tetragonal Fe₂BaAs₂
functional: DFT (PBEsol)
remark: doubtful
density of electronic states g(E) within roughly 0.2 eV on either side of the Fermi level: 0.706 states/eV per atom

L10 PtFe in P4/mmm, (110) face, d_slab = 7.6 Å
functional: DFT (PBE)
density of electronic states g(E) within roughly 0.2 eV on either side of the Fermi level: 1.098 states/eV per atom
spin polarization P close to the Fermi level: -51.47 %
largest local magnetic moment (spin contribution): 3.087 μ_B

tetragonal Ru₂SrAs₂ in I4/mmm, (100) face, d_slab = 6.2 Å
functional: r2SCAN meta-GGA
density of electronic states g(E) within roughly 0.2 eV on either side of the Fermi level: 0.576 states/eV per atom

NiCu6, (001) film, about 8 Å thick ({311} on the underlying cubic axes), with Au for the outermost Cu
functional: optB86b-vdW
density of electronic states g(E) within roughly 0.2 eV on either side of the Fermi level: 0.387 states/eV per atom